Simulation summary

## rock-salt HfC in Fm-3m
PBEsol results
volume: 12.2 Å³/atom